First-principles data

- Ti4N (Pm-3m), neutral N vacancy, 35-atom cell, N-rich: MACE-MPA-0 (machine-learned potential) formation energy 4.06 eV
- SrAgO2 (P4/mmm, #123), neutral vacant strontium site, 32-atom supercell, elemental reference states: MS-B86bl (remark: doubtful: it includes the strain energy of another functional's geometry) formation energy 6.35 eV
- WMo2Se3Te3, neutral tellurium on the selenium site (next to 3 Mo) in a sheet, 27-atom supercell, elemental reference states: DFT-LDA (remark: doubtful: it includes the strain energy of another functional's geometry) formation energy 0.56 eV
- WTi2C2Si (P3m1, #156), neutral vacant silicon site (next to 3 Ti and 3 W), 48-atom supercell, elemental reference states: PET-OMAD-S (machine-learned potential) formation energy 1.99 eV
- MgZn4 (C2/m, #12), neutral vacant magnesium site, supercell size: 30 atoms, chemical potential limit: Zn-rich: HSE06 hybrid DFT (remark: doubtful: it includes the strain energy of another functional's geometry) formation energy 0.55 eV
- Te2Se (R3m, #160), neutral selenium on the tellurium site (3-fold site), supercell size: 48 atoms, chemical potential limit: Te-rich: PET-OMat-S+D3(BJ) (machine-learned potential) formation energy -0.16 eV
- Mo3SnS5Se3 (P3m1, #156), neutral tin on the sulfur site (site 1 of 5), 36-atom supercell, elemental reference states: rVV10 formation energy 2.73 eV
- Tl2CdMnF6 (Fm-3m, #225), neutral manganese on the thallium site, 30-atom supercell, elemental reference states: HSE06 hybrid DFT (remark: doubtful: it includes the strain energy of another functional's geometry) formation energy 1.54 eV
- In6Ga2Se7S (P3m1, #156), neutral native indium interstitial, 48-atom supercell, elemental reference states: DFT-LDA (remark: doubtful: it includes the strain energy of another functional's geometry) formation energy 0.82 eV
- TiSn3S4Se4 (C2, #5), neutral vacant selenium site (site 1 of 2), 24-atom supercell, elemental reference states: DFT-LDA (remark: doubtful: it includes the strain energy of another functional's geometry) formation energy 0.84 eV
- HfZr3Al2C2 (P3m1, #156), neutral native carbon interstitial, 32-atom supercell, elemental reference states: PET-OMAD-S (machine-learned potential) formation energy 0.55 eV
- Co5NiSe8 (I-4m2, #119), neutral vacant cobalt site (6-fold site), 28-atom supercell, elemental reference states: DFT (PBEsol) formation energy 1.63 eV
- Sb3Se2 (R-3m), neutral Sb interstitial, 35-atom cell, Sb-rich: optB88-vdW (remark: doubtful: it includes the strain energy of another functional's geometry) formation energy 1.67 eV
- niobium disilicide (P3112, #151), neutral niobium on the silicon site, supercell size: 27 atoms, chemical potential limit: Si-rich: r2SCAN meta-GGA formation energy 3.68 eV
- TiSi2C3 (P3m1), neutral H interstitial, 54-atom cell, from the pure elements: DFT-LDA (remark: doubtful: it includes the strain energy of another functional's geometry) formation energy 0.33 eV
- Cu6BiO8 (Fm-3m), neutral Cu interstitial, 30-atom cell, from the pure elements: DFT-LDA (remark: doubtful: it includes the strain energy of another functional's geometry) formation energy 1.85 eV
- La2Y4Sn3O2 (I4/mmm, #139), neutral yttrium on the tin site (9-fold site), 33-atom supercell, elemental reference states: SCAN+rVV10 (remark: doubtful: it includes the strain energy of another functional's geometry) formation energy 3.85 eV
- CsCdVCl6 (P312), neutral H interstitial, 27-atom cell, from the pure elements: PET-OMat-S (machine-learned potential) formation energy 0.76 eV
- VIr7 (Fm-3m, #225), neutral vacant vanadium site, supercell size: 32 atoms, chemical potential limit: Ir-rich: MACE-MPA-0 (machine-learned potential) formation energy 0.63 eV
- Zn3S2Te (Imm2, #44), neutral vacant zinc site (next to 2 S and 2 Te), 30-atom supercell, elemental reference states: r2SCAN meta-GGA formation energy 2.48 eV
- CsK2InCl6 (R3), neutral In interstitial, 40-atom cell, from the pure elements: DFT (PBEsol) formation energy 1.09 eV
- Ga2SSe2 (Cm, #8), neutral interstitial hydrogen, 30-atom supercell, elemental reference states: HSE06 hybrid DFT (remark: doubtful: it includes the strain energy of another functional's geometry) formation energy 1.59 eV
- Fe11Co2Pt2Ni (Pmm2, #25), neutral vacant cobalt site (site 1 of 2), 32-atom supercell, elemental reference states: SevenNet-l3i5 (machine-learned potential) formation energy 1.60 eV
- BaMg2AgGa (I4mm, #107), neutral silver on the gallium site, 25-atom supercell, elemental reference states: DFT (PBEsol) formation energy 0.25 eV
- Sn3Si2 (Cm), neutral Sn vacancy (site 5 of 6), 30-atom cell, Si-rich: DFT (PBEsol) formation energy 0.99 eV
- RuIn2 (P4/mmm, #123), neutral native indium interstitial, supercell size: 24 atoms, chemical potential limit: In-rich: AM05 (remark: doubtful: it includes the strain energy of another functional's geometry) formation energy 1.45 eV
- MgCd2Zn5O8 (Pm, #6), neutral vacant oxygen site (site 3 of 8), 32-atom supercell, elemental reference states: r2SCAN+D3(BJ)-ATM formation energy 2.17 eV
- Ga3AlAs4 (R3m), neutral Al vacancy (site 1 of 2), 48-atom cell, from the pure elements: DFT (PBEsol) (remark: doubtful) formation energy 3.59 eV
- B2NP (P-4m2, #115), neutral boron on the phosphorus site, 64-atom supercell, elemental reference states: r2SCAN+D4 formation energy 1.16 eV
- Ca3Pt2Rh2Ge4 (Immm), neutral Rh-on-Ge antisite (3-fold site), 33-atom cell, from the pure elements: r2SCAN meta-GGA formation energy 0.96 eV
- D03 Mg3Y, neutral vacant yttrium site, supercell size: 32 atoms, chemical potential limit: Y-rich: MACE-MPA-0 (machine-learned potential) formation energy 0.49 eV
- Y8PTe4Se3 (R-3m, #166), neutral vacant yttrium site (next to 3 Se and 3 Te), 32-atom supercell, elemental reference states: optPBE-vdW (remark: doubtful: it includes the strain energy of another functional's geometry) formation energy 0.75 eV